We ran r²SCAN on 3R-MoS2 (space group R3m) and found that its computed smallest direct gap is 1.907 eV.

We ran GFN1-xTB (tight binding) on In3AlGa2N6 (space group P31m) (+3% uniaxial strain along [0001], other dimensions held) and found that its strain-induced change in total energy is 6.471 meV per atom and its uniaxial tensile stress (negative in compression) is 4.534 GPa.

We ran SCAN on wurtzite ZnS (space group P63mc) (-1% biaxial strain in the (0001) plane) and found that its strain-induced change in total energy is 2.485 meV per atom and its half-trace of the in-plane stress tensor (compression negative) is -1.734 GPa.

When defect chalcopyrite CdGa2S4 (space group I-4) is calculated with PBE+D3, the polycrystalline shear modulus in the Voigt-Reuss-Hill approximation is 21.96 GPa, the aggregate Young's modulus Y (VRH) is 56.18 GPa, the C11 is 61.08 GPa, the C12 is 30.65 GPa and the C13 is 35.60 GPa.

When YMnSi (space group P4/nmm) is calculated with r²SCAN (remark: doubtful: it includes the strain energy of another functional's geometry), the formation enthalpy is -0.60 eV per atom.

When AuBe5-type ZrNi5 (+1.2% biaxial strain in the (111) plane) is calculated with GGA-PBE, the volume is 12.7 Å³/atom.

When Pb2SnNb3O9 (space group P4/mmm) is calculated with GGA-PBE, the mean density of states in a window of roughly ±0.4 eV centred on EF is 0.345 states/eV per atom.

When Sr4AlVO8 (space group C2/m) is calculated with PET-MAD-S 1.6 (machine-learned potential), the volume is 12.9 Å³/atom.

We ran GGA-PBE on ordered Li4Si0.5Ge0.5O4 (space group Amm2) (-1.6% uniaxial strain along [010]) (remark: doubtful) and found that its harmonic average of the effective mass of holes over crystal directions is 2.232 m₀.

We ran PBEsol+D3(BJ) on fcc Mg and found that its mean density of states in a window of roughly ±0.2 eV centred on EF is 0.447 states/eV per atom, its mean Fermi velocity ⟨vF⟩ is 11.43 10⁵ m/s, its polycrystalline shear modulus in the Voigt-Reuss-Hill approximation is 17.79 GPa, its aggregate Young's modulus Y (VRH) is 46.62 GPa, its C11 is 51.24 GPa and its C12 is 35.71 GPa. Measurements on Mg (P63/mmc) find a shear modulus of 17 GPa (298 K, annealed) and a Young's modulus of 44 GPa (tensile).

When Ge2Si (space group Fm-3m) is calculated with PET-OMat-S (machine-learned potential) (remark: without LO-TO splitting), the maximum zone-center phonon frequency (no LO-TO splitting) is 215 cm⁻¹.

When IrNiCu4Ga4 (space group P4mm) is calculated with PW91 (remark: doubtful: the k-mesh, or the interpolation on it, may be too coarse), the mean density of states in a window of roughly ±0.2 eV centred on EF is 0.446 states/eV per atom.

When RuPd2Ni3Si3 (space group Amm2) is calculated with PET-OMat-S (machine-learned potential), the bulk modulus B0 is 197 GPa.

When 1T-HfS2 (space group P-3m1) (+2.25% shear strain between [1-100] and [11-20]) is calculated with GW (G0W0@PBE), the computed smallest direct gap is 2.812 eV.

We ran r²SCAN on ordered Ge0.375Si0.625 (space group Cm) (at 6 GPa) and found that its a is 14.22 Å, its lattice parameter b is 3.811 Å, its cell parameter along the c axis is 6.590 Å, its density is 3.759 g/cm³, its average nearest-neighbor distance is 2.329 Å and its minimum distance from Ge to its nearest neighbors is 2.338 Å.

We ran GGA-PBE on zircon-type ScPO4 (space group I41/amd) (-1% biaxial strain in the (001) plane) and found that its a is 6.603 Å, its cell parameter along the c axis is 5.866 Å, its density is 3.634 g/cm³, its average nearest-neighbor distance is 1.651 Å, its minimum distance from Sc to its nearest neighbors is 2.162 Å and its longest Sc–X distance (X = first-shell neighbor) is 2.281 Å. In the lab, unstrained ScPO4 (tetragonal, I41/amd) shows a density of 3.7 g/cm³. In the lab, unstrained ScPO4 (zircon, I41/amd) shows a = 6.574, c = 5.791 Å.

We ran PBE0@PBE on CaHBr (space group P63/mmc) and found that its computed smallest direct gap is 5.470 eV.

When WSnSi (space group Cm) is calculated with revTPSS, the mean density of states in a window of roughly ±0.4 eV centred on EF is 0.243 states/eV per atom.

We ran GGA-PBEsol on ordered Na0.5Li0.5TaO3 (space group R32) and found that its volume is 11.3 Å³/atom.

When corundum-type Ga2O3 (-1% uniaxial strain along [0001]) is calculated with GGA-PBEsol, the computed smallest direct gap is 2.975 eV. Measurements on unstrained Ga2O3 (α (corundum), R-3c) find a smallest direct gap of 5.3 eV.

When a two-dimensional (2D) nanosheet of As2Se3 is calculated with GGA-PBEsol, the E_vac − E_CBM is 4.61 eV.

We ran LAK on LiPdGa2 (space group Fm-3m) (on the lattice of LiPdAl2) and found that its mean density of states in a window of roughly ±0.2 eV centred on EF is 0.214 states/eV per atom and its mean Fermi velocity ⟨vF⟩ is 11.06 10⁵ m/s.

When luzonite Ga0.75Al0.25As (+1.2% biaxial strain in the (001) plane) is calculated with r²SCAN, the density is 4.792 g/cm³, the average nearest-neighbor distance is 2.468 Å, the minimum distance from Ga to its nearest neighbors is 2.471 Å, the longest Ga–X distance (X = first-shell neighbor) is 2.473 Å and the strain along the (001) plane normal is -1.086 %.

When ZnGeN2 (space group R3m) is calculated with PET-MAD-S 1.6 (machine-learned potential), the formation enthalpy is -0.19 eV per atom.

When Sr4As2O (space group I4/mmm) is calculated with MACE-MPA-0 (machine-learned potential) (remark: without LO-TO splitting), the maximum zone-center phonon frequency (no LO-TO splitting) is 313 cm⁻¹.

When SrAg2Si2 (space group I4/mmm) (+1% biaxial strain in the (001) plane) is calculated with GGA-PBEsol, the lowest optical-branch frequency at the BZ center (negative for an imaginary mode) is 84.74 cm⁻¹.

We ran PET-OMAD-S (machine-learned potential) on In3AlGa2P6 (space group P31m) and found that its bulk modulus B0 is 71 GPa.

We ran DFT-LDA on PbSiGe2 (space group Pmm2) (remark: without LO-TO splitting) and found that its maximum zone-center phonon frequency (no LO-TO splitting) is 353 cm⁻¹.

When KLaHf2O6 (space group C2/m) is calculated with GGA-PBE, the harmonic average of the effective mass of holes over crystal directions is 2.172 m₀.

We ran GGA-PBE on Ru2Nb3N5 (space group R-3m) and found that its volume is 10.4 Å³/atom.

We ran GGA-PBE on TbY2O4Cl (space group P4/mmm) and found that its mean density of states in a window of roughly ±0.2 eV centred on EF is 0.672 states/eV per atom, its DOS spin polarization near EF is -94.82 % and its largest on-site spin moment is 5.839 μ_B.

When ordered BaZr0.5Ti0.5O3 (space group P4/mmm) (at 8 GPa) is calculated with GGA-PBE, the volume is 13.6 Å³/atom.